First-principles data

Within r2SCAN+U, Mn3KO6 in No. 15 is found to have a bulk modulus of 60 GPa.
Within r2SCAN, Ti4VGe3 in I4/mcm is found to have a bulk modulus of 145 GPa.
Within r2SCAN, GaLi5F8 in No. 65 is found to have a bulk modulus of 50 GPa.
Within r2SCAN+rVV10, NbCuF6 in No. 132 is found to have a bulk modulus of 67 GPa.
Ba2NH in No. 166 was studied in r2SCAN, where its bulk modulus equals 35 GPa.
Within r2SCAN, SnTi2CaO6 in No. 11 (treated as non-magnetic) is found to have a bulk modulus of 170 GPa.
Within r2SCAN, BiAlS2 in P2/c is found to have a bulk modulus of 77 GPa.
Within r2SCAN, InMg3 in No. 194 is found to have a bulk modulus of 44 GPa.
Within r2SCAN+U, Mg2MnF6 in P42/mnm is found to have a bulk modulus of 102 GPa.
Within r2SCAN, NiSr6 in No. 62 is found to have a bulk modulus of 13 GPa.
Nb3AlO9 in No. 15 was studied in r2SCAN, where its bulk modulus equals 21 GPa.
Within r2SCAN, Nb2Ba2TeO10 in No. 61 is found to have a bulk modulus of 82 GPa.
ZrYN2 in No. 166 was studied in r2SCAN, where its bulk modulus equals 216 GPa.
Within r2SCAN, Fe5Ge in P4/mmm is found to have a bulk modulus of 155 GPa.
Within r2SCAN+rVV10, Mg2SrP2 in No. 164 is found to have a bulk modulus of 60 GPa.
ZnPdZr6 in No. 139 was studied in r2SCAN, where its bulk modulus equals 109 GPa.
Within r2SCAN, VCdAgO4 in No. 63 is found to have a bulk modulus of 109 GPa.
MnCoSi2 in P21 was studied in PBEsol, where its bulk modulus equals 232 GPa.
CoO2 in C2/m was studied in r2SCAN+U+rVV10, where its bulk modulus equals 124 GPa.
Within r2SCAN, CuBSeS in No. 24 is found to have a bulk modulus of 109 GPa.
Within r2SCAN, GaAuHf in No. 187 is found to have a bulk modulus of 146 GPa.
Within r2SCAN, Cd2BaCl6 in No. 162 is found to have a bulk modulus of 31 GPa.
Within r2SCAN, RuLaNaH6 in No. 216 is found to have a bulk modulus of 62 GPa.
Experimentally, InP (Fm-3m) has a bulk modulus of 130 GPa (6-coordinate, high-pressure phase). rock salt InP was studied in r2SCAN, where its bulk modulus equals 85 GPa.